Computed values

| Compound | System | Functional | Remark | Result |
|---|---|---|---|---|
| indium- and yttrium-codoped wurtzite AlN, with 12.5% and 12.5% of cation sites occupied, respectively | stress-free, one quasi-random Al36In6Y6N48 cell, lowest unconstrained path found for polarization reversal in 48 formula units | HSE06 on r²SCAN+rVV10 geometries | not checked against measurements | switching barrier 71.5 meV per formula unit |
| Al(CH3O)I* → Al(CH3O)* + I* step on Al-terminated D0₂₃-ZrAl3(110) | - | rev-vdW-DF2 | this method puts whole depositions too far uphill | reaction energy (each species adsorbed separately) 0.35 eV |
| 2H-molybdenum ditelluride | Ti_i defect | DD-RSH-CAM | a lower state may be missing; this method missed its lab check on levels | zero phonon line (hole capture at charge -1) 0.77 eV; relaxation energy (hole capture at charge -1) 0.40 eV; emission peak if radiative (hole capture at charge -1) 0.37 eV; emission width at 300 K (hole capture at charge -1) 0.34 eV |
| isolated H atom on free-standing pristine single-layer 1H-MoS2 | - | r²SCAN+rVV10 | the atom probably desorbs more easily than it passes | zero-point correction to the barrier to pass through the sheet from where it lands -0.05 eV |